[PET-OMat-S (machine-learned potential)] Fe3Ga2 (space group R-3m, #166): G_Hill = 44.19 GPa, Young's modulus (Voigt–Reuss–Hill average) = 117.6 GPa, second-order elastic constant C11 = 225.9 GPa, second-order elastic constant C12 = 80.54 GPa, second-order elastic constant C13 = 55.07 GPa, second-order elastic constant C33 = 212.4 GPa
[SevenNet-l3i5 (machine-learned potential)] Gd2Ti2O7 (space group Fd-3m), Hf substituting for Gd, 1 in 8: ΔE_sub = 0.42 eV
[PBEsol+SOC] MnO4Ti (space group I-4m2, #119), (100) slab, 5.6 Å film: magnetic moment per atom = 0.50 μB/atom
[r2SCAN+D3(BJ)-ATM] Pd6WZn (space group P4/mmm, #123), neutral vacancy on the zinc sublattice (VZn), 32-atom cell, from the pure elements: defect formation enthalpy ΔHf = 2.23 eV
[WC] Sn4TaTi (space group I4/mcm, #140): DOS within ~0.4 eV of EF = 0.661 states/eV per atom
[DFT-PBEsol] NdRu2P2 (space group I4/mmm), (100) surface, 4.0 Å film (remark: not the ground state; doubtful: the run may have ended in a false, metastable or unconverged electronic or spin state): surface energy = 2.43 J m-2
[DFT-PBEsol] strontium orthostannate (Sr2SnO4) (space group Cmce, #64), tantalum replacing tin (TaSn), 1 in 4: ΔE_sub = -2.84 eV
[DFT-r2SCAN] Ga4AlAsSb4 (space group R3m), Cd substituting for Al, 1 in 4: lattice constant a = 4.280 Å, unit-cell edge length c = 52.83 Å, average bond length at the dopant site (4 nearest neighbors) = 2.743 Å, relative variation of the volume per atom = 0.616 %
[HISS] lead(II) telluride (PbTe) (space group P63/mmc, #194), (11-20) slab, 9.0 Å film: calculated energy band gap = 1.17 eV [experiment: bulk PbTe (Fm-3m): band gap 0.31 eV (direct)]
[DFT-HSE06] Np2Se5 (space group P42/nmc, #137), (001) slab, 10.3 Å film (remark: doubtful: the k-mesh, or the interpolation on it, may be too coarse): largest on-site spin moment = 3.660 μ_B
[vdW-DF3-opt1] AgInTe3Zn (space group Cm, #8), (010) slab, 6.7 Å film (remark: doubtful: it includes the strain energy of another functional's geometry): surface energy = 0.38 J m-2
[DFT-PBEsol] Mo2P3As (space group Cm), (010) surface, 7.9 Å film: surface energy = 2.46 J m-2
[DFT-HSE06] Ga7N8Se (space group Cm, #8), middle pair: calculated width of the largest electronic gap close to EF = 2.058 eV, calculated energy of the lowest unoccupied state relative to the highest occupied state = 2.058 eV, E_int of the pair (< 0 for attraction) = -1.481 eV
[DFT-PBEsol] HfSc5Zn6, film with its surfaces parallel to the (010) planes, about 14 Å thick ({110} on the underlying cubic axes), with Lu for the outermost Sc: mean nearest-neighbour distance = 2.833 Å, separation of the outermost nuclei along the surface normal = 12.05 Å, substituent–host NN distance in the slab = 2.846 Å
[HISS] cubic Y2O3 (space group Ia-3), P substituting for O, 1 in 24: calculated width of the largest electronic gap close to EF = 2.549 eV, calculated energy of the lowest unoccupied state relative to the highest occupied state = 2.549 eV, net magnetic moment of the simulation cell (spin only) = 1 μ_B, largest on-site spin moment = 0.430 μ_B [experiment: undoped Y2O3 (cubic, Ia-3): band gap 5.6 eV]
[HSE12s] Ba2PdSn6 (space group P-3m1, #164): DOS within ~0.2 eV of EF = 0.327 states/eV per atom
[DFT-r2SCAN] RuCu3Al8 (space group Pm-3m), Pd substituting for Cu, 1 in 6: lattice constant a = 5.796 Å, average bond length at the dopant site (8 nearest neighbors) = 2.557 Å, relative variation of the volume per atom = 0.960 %
[DFT (LDA)] GaN2Ti7 (space group Fm-3m, #225), phosphorus replacing nitrogen (PN), 1 in 8 (remark: doubtful: the average over energy may be far from the value at the Fermi level itself, and can even change the other way): DOS within ~0.4 eV of EF = 0.926 states/eV per atom
[DFT-r2SCAN] Ca3Mg3In8 (space group C2/m), neutral O interstitial, 28-atom cell: greatest distance moved by any host atom = 0.222 Å
[DFT-HSE06] La2AsSe (space group P4/mmm), Te substituting for Se, 1 in 8 (remark: doubtful: it includes the strain energy of another functional's geometry): ΔE_sub = 1.02 eV
[rVV10] Nb2PtTe6 (space group C2/m, #12), molybdenum replacing niobium (MoNb), 1 in 10: ΔE_sub = 1.04 eV
[DFT-PBEsol] HfAgZn (space group P-62m), (10-10) surface, 13.4 Å film: surface energy = 1.82 J m-2
[PET-OMAD-S (machine-learned potential)] MgPbSe3Sn (space group P3m1, #156), (11-20) slab, 6.2 Å film: surface energy = 0.56 J m-2
[DFT-r2SCAN] BaFe2Se4 (space group I4/m, #87) (remark: not the ground state; doubtful): DOS within ~0.4 eV of EF = 0.841 states/eV per atom
[r2SCAN+rVV10] Al5NbRu6 (space group C2/m, #12): DOS within ~0.4 eV of EF = 0.623 states/eV per atom
[LDA+U] Pb2S3Sn, film with its surfaces parallel to the (100) planes, about 8 Å thick ({110} on the underlying cubic axes), with Zn for the outermost Pb: VBM depth below vacuum = 5.17 eV
[DFT-r2SCAN] alpha-Cu3V2O8 (space group P-1), Sb substituting for V, 1 in 4: lattice constant a = 5.158 Å, b-axis lattice constant = 5.483 Å, unit-cell edge length c = 6.505 Å, average bond length at the dopant site (4 nearest neighbors) = 1.890 Å, relative variation of the volume per atom = 2.546 %
[DFT (LDA)] magnesium germanium nitride (MgGeN2) (space group I-42d, #122), (110) slab, 6.6 Å film: VBM depth below vacuum = 5.40 eV
[SevenNet-l3i5 (machine-learned potential)] Cd2InNaS4 (space group I-42m, #121): atomic volume = 26.7 Å3/atom
[MS1] BaGa2Ir (space group P63/mmc, #194), neutral hydrogen interstitial (H_i), 32-atom cell: DOS within ~0.4 eV of EF = 0.611 states/eV per atom
[DFT-r2SCAN] A15 PtV3 (space group Pm-3n, #223), bismuth replacing vanadium (Bi_V), 1 in 24: ΔE_sub = 2.36 eV
[PET-OMat-S (machine-learned potential)] AgSr4 (space group I4/m, #87), (001) slab, 4.0 Å film: surface energy = 0.40 J m-2